DFT results

TaPt<sub>2</sub>Se<sub>5</sub>Te in Cm by r2SCAN+D3(BJ)-ATM → V/N 23 Å^3/atom
Sr<sub>2</sub>CaSnTe<sub>4</sub> in P2/m by PET-MAD-S 1.6 (machine-learned potential) → V/N 35 Å^3/atom
NaCa<sub>2</sub>PO in P4/mmm by WC → V/N 19 Å^3/atom
CoIr<sub>3</sub>Sb<sub>4</sub>Se<sub>4</sub> in R3 by r2SCAN+rVV10 → V/N 19 Å^3/atom